First-principles data

r2SCAN gives melt-quenched amorphous Fe$_{0.52}$B$_{0.24}$Co$_{0.24}$ (remark: a learned potential made the glass) a ρ of 7.539 g/cm³, an average coordination number of 12.1, an average nearest-neighbor bond length of 2.431 Å and an energy of formation from the elements of -0.00359 eV per atom.